Computed values

transition-state theory on ωB97M-V//r2SCAN+rVV10 predicts that tetraisopropoxohafnium adsorbed on a full inhibitor layer of aniline (bound by aniline + OH* → C6H6N* + H2O; 4.2 per nm²), less one molecule per cell, on OH-terminated amorphous HfO2 (6.7 OH nm⁻²) (1.19 nm² periodic slab model) (remark: not checked against measurements; crowded by its periodic images; one patch of a glass that a learned potential made; with estimated vibrations) has an Arrhenius activation energy of molecular desorption at 250 °C of 1.16 eV, a log10 of the first-order rate constant for molecular desorption in s⁻¹ at 150 °C of 6.1, a log10 of the first-order rate constant for molecular desorption in s⁻¹ at 250 °C of 8.7 and a log10 of the first-order rate constant for molecular desorption in s⁻¹ at 350 °C of 10.5.
transition-state theory on optB88-vdW//r2SCAN+rVV10 predicts that MoCl5 adsorbed on a full inhibitor layer of (dimethylamino)trimethylsilane (bound by SiMe3(NMe2) → SiC5H14N* + ½ H2; 2.2 per nm²) on bare Ru(10-10) (0.92 nm² cell) (remark: not checked against measurements; its electronic state is in doubt; r2SCAN+rVV10's magnetism here may be an artefact; with estimated vibrations) has an Arrhenius activation energy of molecular desorption at 400 °C of 4.95 eV, a log10 of the first-order rate constant for molecular desorption in s⁻¹ at 250 °C of -28.6, a log10 of the first-order rate constant for molecular desorption in s⁻¹ at 400 °C of -18.0 and a log10 of the first-order rate constant for molecular desorption in s⁻¹ at 550 °C of -11.2.